| compound | case | method | remark | most stable defect charge state with the Fermi energy at the valence-band maximum of Si0.25Ge0.75 [e] | stable charge state at the CBM of Si0.25Ge0.75 [e] |
|---|---|---|---|---|---|
| a regular Si-Si bond with added F near the interface of SiO2 on relaxed Si0.25Ge0.75(001) | 0.7 Å into the Si0.25Ge0.75 from interface 2 | HISS | one site in one model; shallow levels aren't counted; the passivant doesn't stay bonded at the defect; the defect moves or rebonds away from this site | 1 | -1 |